Computed values

Calculations on SiI2N(CH3)2/C54-TiSi2(131) (Si/Ti-terminated, axis convention a < b < c) with rev-vdW-DF2 (remark: an adsorbate has partly split; some starts fell apart, so it may be short-lived) yield a shortest bond from adsorbate N to surface Ti of 2.21 Å, a shortest bond from adsorbate Si to surface Ti of 2.56 Å, a shortest bond from adsorbate I to surface Ti of 2.79 Å, a C-N bond length within the adsorbate of 1.49 Å, a N-Si bond length within the adsorbate of 1.88 Å and a longest Si-I bond length within the adsorbate of 2.97 Å.